Calculated properties

FePt$_2$Au intermetallic (space group #166)
functional: DFT (r2SCAN)
ratio of absorption cross-section to particle volume for a small sphere suspended in water at wavelengths of 400 to 700 nm: 17 μm²/μm³
ratio of absorption cross-section to particle volume for a small sphere suspended in water at wavelengths of 700 to 1350 nm: 3.1 μm²/μm³

K$_2$FeF$_6$ (potassium iron fluoride) (space group #12)
functional: r²SCAN+U shifted to the HSE06 gap
n at 589 nm along the indicatrix axis 17° from the crystallographic c axis: 1.60
principal refractive index at 589 nm approximately along b*: 1.76
refractive index n at 17° from [100] (λ = 589 nm): 1.88

YPdAs (yttrium palladium arsenide) (space group #186)
functional: DFT (r2SCAN)
density of states at the Fermi level: 0.12 per eV per atom

LiBaEuO$_3$ (lithium barium europium oxide) (space group #63)
functional: DFT (r2SCAN)
total magnetic moment per atom: 1.0 μ_B/atom

LiGaBr3 (space group P21/m)
functional: r²SCAN+rVV10
average Bader volume per Li atom: 4.0 Å3
average Bader volume per Ga atom: 15.3 Å3
average Bader volume per Br atom: 37.1 Å3

BaSrCa$_2$Pt intermetallic (space group #123)
functional: DFT (r2SCAN)
CIELAB lightness L*: 74
CIELAB red-green coordinate a*: 8
color parameter b*: 1
C*$_{ab}$: 8

BaSr2SnN (space group P4/mmm)
functional: r²SCAN+rVV10
reflectivity for light of wavelength 450 nm: 32 %
reflectivity for light of wavelength 550 nm: 28 %
reflectivity for light of wavelength 633 nm: 24 %
reflectivity for light of wavelength 650 nm: 23 %

Rb$_2$ZnSnSe$_4$ (rubidium zinc tin selenide) (space group #121)
functional: r²SCAN+rVV10
V/N: 29 Å^3/atom

Sc$_3$AgAl$_3$Si$_2$ (scandium silver aluminum silicide) (space group #189)
functional: DFT (r2SCAN)
theoretical VBM–CBM gap: 0.0 eV

dinitrogen tetraoxide (space group #14)
functional: r²SCAN+rVV10
E_above_hull: 0.0 meV/atom
atomisation energy per atom: 3.73 eV/atom
mass per unit volume: 2.09 g/cm³
expt.: N2O4 (solid, Im-3): density 1.979 g/cm³ (78 K)

SrYbH$_2$Cl$_2$ (space group #99)
functional: DFT (r2SCAN)
⟨q$_{Bader}$⟩(Sr): 1.54 e
⟨q$_{Bader}$⟩(Yb): 1.55 e
⟨q$_{Bader}$⟩(H): -0.72 e
⟨q$_{Bader}$⟩(Cl): -0.83 e

α-Ho$_2$Si$_2$O$_7$
functional: DFT (r2SCAN)
energy separation between the two highest valence bands: 0.07 eV